First-principles data

1. Fe₂Ga₃ (P-3m1), (0001) slab, 19.5 Å thick film: optB86b-vdW (remark: doubtful: it includes the strain energy of another functional's geometry) surface energy 1.84 J/m²